Computed values

At the r2SCAN+rVV10 level, half-Heusler LuPdSb shows a calculated band gap of 0.22 eV. According to r²SCAN, orthorhombic BaGe₂ [#74] has an energy above competing phases of 71 meV/atom and a states at Fermi level of 0.40 per eV per atom. According to G0W0 from r2SCAN, rhombohedral NaNbN₂ [#166] has a least direct gap by G0W0 from r2SCAN of 2.07 eV and an excess of the least direct gap over the band gap by G0W0 from r2SCAN of 0.28 eV. According to r²SCAN, monoclinic Cs₂Pb₂S₃ [#8] has a density of 4.79 g/cm³ and a cohesive energy of 3.22 eV/atom.